DFT results

Crystal  System  Method  Remark  Result
intermediate II of the aqueous-phase hydrolysis of Si–O in Si(OH)F2–OSiH3 (SiO2 cluster)  2 further explicit waters, in pure water, associative path; at this point: adduct  ωB97M-V/SMD//B3LYP-D4  -  Wiberg bond index (WBI) for the Si-O bond to the departing group 0.40; intrinsic atomic orbital (IAO) charge on the Si center 1.98 e; leaving-oxygen IAO charge -0.85 e
SiClN(CH3)2* → N(CH3)2* + SiCl* step on the ScSi(010) slab with Sc and Si in its terminating layer (bulk axis order c < a < b)  -  optB88-vdW//rev-vdW-DF2  the same calculation in rev-vdW-DF2 missed its lab check; further bonds break past the saddle  intrinsic activation energy of the surface step, from the adsorbed reactant 0.60 eV